First-principles data

C16H15BrN2O (P-1); r2SCAN+rVV10; O-site V_zz -14.7 ×10²¹ V/m²; asymmetry parameter η of the O EFG tensor 0.42; absolute value of the nuclear quadrupole coupling constant of oxygen 9.07 MHz; highest-frequency O NQR line 2.64 MHz; Br-site V_zz 73.2 ×10²¹ V/m²; asymmetry parameter η of the Br EFG tensor 0.10
SnS2 (Fd-3m); r2SCAN; Sn-site V_zz -1.36 ×10²¹ V/m²; asymmetry parameter η of the Sn EFG tensor 0.00; S-site V_zz -6.07 ×10²¹ V/m²; asymmetry parameter η of the S EFG tensor 0.00; absolute value of the nuclear quadrupole coupling constant of sulfur 10.2 MHz; highest-frequency S NQR line 5.09 MHz
LiSc5S8 (F-43m); r2SCAN; Li-site V_zz 0.00 ×10²¹ V/m²
Sr2ZnSnN (P21/m); r2SCAN+rVV10; Zn-site V_zz -13.6 ×10²¹ V/m²; asymmetry parameter η of the Zn EFG tensor 0.51; absolute value of the nuclear quadrupole coupling constant of zinc 40.2 MHz; highest-frequency Zn NQR line 11.5 MHz; Sn-site V_zz 28.8 ×10²¹ V/m²; asymmetry parameter η of the Sn EFG tensor 0.25